Computed values

We ran r2SCAN on the (110) surface of Sr6NbO8 (Fm-3m) and found that its γ_surf is 0.57 J/m^2.

We ran r2SCAN on cubic AgMn15Ni16(110) (Fm-3m, cubic) and found that its γ_surf is 2.04 J/m^2.

We ran r2SCAN+rVV10 on the (102) surface of SrYPd2 (P4/mmm) and found that its γ_surf is 1.09 J/m^2.

When the (112) surface of NaMg4(AsO4)3 (I-42d) is calculated with r2SCAN+rVV10 (remark: may be polar), the γ_surf is 1.35 J/m^2.

When orthorhombic Ag6MgZn6(011) (Immm, orthorhombic) is calculated with r2SCAN, the γ_surf is 1.05 J/m^2.

We ran vdW-DF-cx on rhombohedral Pd3Te4(0001) (R-3m, rhombohedral) and found that its γ_surf is 0.41 J/m^2.

We ran r2SCAN on the (010) face of orthorhombic Ca2SnO4 (calcium orthostannate) (Pbam, orthorhombic) and found that its γ_surf is 1.43 J/m^2.

We ran r2SCAN on orthorhombic Ge4Ir3(100) (Pnma, orthorhombic) and found that its γ_surf is 1.35 J/m^2.